Simulation summary

According to r2SCAN meta-GGA, an In atom (bonded to 6 O; 2.72 Å from the defect) at interstitial H (charge -1; as a hydroxyl; nearest metals In at 2.4 Å, In at 2.7 Å, In at 2.8 Å, Ga at 2.9 Å and In at 3.4 Å) in amorphous indium gallium zinc oxide with an atomic ratio of In:Ga:Zn = 10:1:1 (remark: not checked against measurements; a learned potential made the glass; the structure isn't a minimum in HSE06; it may ionize in a larger cell; metals trap two of the electrons, and in HSE06 such forms are almost never as stable as charge +1; includes a lasting rearrangement of the glass; without the cell's charged background, about 0.2 eV higher per unit of positive charge; with the core hole its sign may differ) has an initial-state In 1s core-level binding energy shift relative to the In average in the defect-free film of 0.26 eV and an In 1s BE shift (initial state only, same atom, defective minus pristine) of 0.07 eV.
At the r2SCAN meta-GGA level, an In atom (bonded to 4 O and 1 H; to 5 O without the defect; 1.88 Å from the defect) at an O vacancy holding one H (charge -1; as H on metal; the missing O was bonded to 2 In and 1 Ga; nearest metals Ga at 1.6 Å, In at 1.7 Å, In at 2.4 Å, Zn at 3.3 Å and Zn at 3.7 Å) in amorphous indium gallium zinc oxide with an atomic ratio of In:Ga:Zn = 5:1:6 (remark: not checked against measurements; a learned potential made the glass; it may ionize in a larger cell; metals trap two of the electrons, and in HSE06 such forms are almost never as stable as charge +1; without the cell's charged background, about 0.2 eV higher per unit of positive charge; with the core hole its sign may differ) shows an initial-state In 1s core-level binding energy shift relative to the In average in the defect-free film of 0.15 eV and an In 1s BE shift (initial state only, same atom, defective minus pristine) of 0.11 eV.
According to r2SCAN meta-GGA, an In atom (with a share of the trapped electrons; neighbours O at 2.14, 2.24 and 2.30 Å; H at 2.10 Å; nearest metal Ga at 2.62 Å; 1.52 Å from the defect) at an O vacancy holding one H (charge -1; as H on metal; the missing O was bonded to 1 In and 2 Ga; nearest metals In at 1.5 Å, Ga at 2.1 Å, Ga at 2.1 Å, In at 3.2 Å and Ga at 3.4 Å) in amorphous ternary oxide containing indium and gallium in a mole ratio of 2 to 1 (remark: not checked against measurements; a learned potential made the glass; the structure isn't a minimum in HSE06; it may ionize in a larger cell; metals trap two of the electrons, and in HSE06 such forms are almost never as stable as charge +1; without the cell's charged background, about 0.2 eV higher per unit of positive charge; with the core hole its sign may differ) has an initial-state In 1s core-level binding energy shift relative to the In average in the defect-free film of 0.29 eV and an In 1s BE shift (initial state only, same atom, defective minus pristine) of -0.09 eV.
At the r2SCAN meta-GGA level, an In atom (with a share of the trapped electrons; neighbours O at 2.10, 2.16, 2.24 and 2.61 Å; H at 2.42 Å; nearest metal Zn at 2.63 Å; 1.6 Å from the defect) at an O vacancy with one H 2.0 Å away (charge -1; as H on metal; the missing O was bonded to 1 In and 3 Zn; the metals nearest to the vacant site are In at 1.6 Å, Zn at 1.9 Å, Zn at 2.1 Å, Zn at 2.6 Å and Zn at 3.3 Å) in amorphous In-Zn oxide (In:Zn = 1:1) (remark: not checked against measurements; a learned potential made the glass; it may ionize in a larger cell; metals trap two of the electrons, and in HSE06 such forms are almost never as stable as charge +1; without the cell's charged background, about 0.2 eV higher per unit of positive charge; with the core hole its sign may differ) shows an initial-state In 1s core-level binding energy shift relative to the In average in the defect-free film of 0.00 eV and an In 1s BE shift (initial state only, same atom, defective minus pristine) of 0.05 eV.